First-principles data

1. orthorhombic GaHf3C (space group No. 63), neutral carbon vacancy, 30-site supercell, all Δμ = 0 relative to the elemental phases: PBEsol formation enthalpy 2.88 eV
2. rhombohedral ordered AgSn0.5Ge0.5Br3 (space group No. 146), neutral hydrogen interstitial defect, 40-site supercell, all Δμ = 0 relative to the elemental phases: PBEsol formation enthalpy 1.24 eV
3. orthorhombic ordered In0.6Al0.4P0.4As0.6 (space group No. 44), neutral arsenic self-interstitial, 30-site supercell, all Δμ = 0 relative to the elemental phases: HSE06 (remark: doubtful: it includes the strain energy of another functional's geometry) formation enthalpy 3.02 eV
4. tetragonal SnGaAg2Sr (space group No. 107), neutral gallium-on-silver antisite, 25-site supercell, all Δμ = 0 relative to the elemental phases: PET-OMat-S (machine-learned potential) formation enthalpy -0.30 eV
5. rhombohedral PtLa8As3Te4 (space group No. 166), neutral tellurium self-interstitial, 32-site supercell, all Δμ = 0 relative to the elemental phases: PBEsol formation enthalpy -1.35 eV
6. tetragonal In12MgCa3 (space group No. 123), neutral calcium vacancy (site 1 of 2), 32-site supercell, all Δμ = 0 relative to the elemental phases: PBEsol (remark: doubtful) formation enthalpy 1.95 eV
7. triclinic In7P4Sb3 (space group No. 1), neutral antimony vacancy (site 1 of 3), 28-site supercell, all Δμ = 0 relative to the elemental phases: HSE06 (remark: doubtful: it includes the strain energy of another functional's geometry) formation enthalpy 2.37 eV
8. tetragonal AgY4 (space group No. 139), neutral silver vacancy, 25-atom host supercell, Ag-rich regime: r2SCAN formation enthalpy 1.32 eV
9. monoclinic ZnCd5S5Te (space group No. 8), neutral sulfur vacancy (site 3 of 5), 36-site supercell, all Δμ = 0 relative to the elemental phases: PET-OMat-S (machine-learned potential) formation enthalpy 2.82 eV
10. tetragonal Nb2Hf2CN3 (space group No. 123), neutral hafnium vacancy (next to 2 C and 4 N), 32-site supercell, all Δμ = 0 relative to the elemental phases: r2SCAN+rVV10+SOC (remark: doubtful) formation enthalpy 3.15 eV
11. MgHg5SeTe5 (space group P1), neutral Hg vacancy (site 1 of 5), 36-atom cell, from the pure elements: r2SCAN formation enthalpy 1.73 eV
12. monoclinic InIrSr2O6 (space group No. 12), neutral oxygen vacancy (4-fold site), 30-site supercell, all Δμ = 0 relative to the elemental phases: r2SCAN formation enthalpy 3.51 eV
13. RhCu7 (space group Fm-3m), neutral Rh-on-Cu antisite (next to 12 Cu), 32-atom cell, Rh-rich: r2SCAN formation enthalpy 0.49 eV
14. cubic Zn7Pd (space group No. 225), neutral zinc vacancy (next to 2 Pd and 10 Zn), 32-atom host supercell, Pd-rich regime: r2SCAN+rVV10 (remark: doubtful) formation enthalpy 0.21 eV
15. cubic ZnRhSb (space group No. 216), neutral rhodium vacancy, 24-site supercell, all Δμ = 0 relative to the elemental phases: optB88-vdW (remark: doubtful: it includes the strain energy of another functional's geometry) formation enthalpy 0.62 eV
16. Sc3Ni7P4 (space group C2/m), neutral Ni vacancy (site 1 of 4), 28-atom cell, from the pure elements: HSE06 (remark: doubtful: it includes the strain energy of another functional's geometry) formation enthalpy 1.34 eV